Compound, Symmetry, Case, Method, Remark, r2SCAN+U Boltzmann-transport lattice thermal conductivity κl along the highest-κ direction at 300 K [W/mK], "Orientation-averaged κph at 300 K with all elements monoisotopic (Boltzmann transport, r2SCAN with a Hubbard U correction) [W/mK]", "a-axis lattice thermal conductivity κ_lat at 300 K (r2SCAN+U, phonon BTE) [W/mK]", b-axis κL at 300 K from the phonon BTE with r2SCAN+U [W/mK], Phonon thermal conductivity in the c direction at 300 K from the BTE with r2SCAN+U force constants [W/mK]
MnVO4, Cmcm, temperature: 300, r2SCAN+U, without scattering by spins, 7.11, 6.45, 7.11, 5.19, 7.04
LaMoO3, Pnma, temperature: 300, r2SCAN+U, without scattering by spins, 5.34, 5.26, 5.28, 5.01, 5.34
GeV3O9, P4/ncc, temperature: 300, r2SCAN+U, without scattering by spins, 1.76, 1.64, 1.76, 1.76, 1.36
HfVO4, P2/c, temperature: 300, r2SCAN+U, without scattering by spins, 9.98, 8.61, 9.56, 6.38, 9.78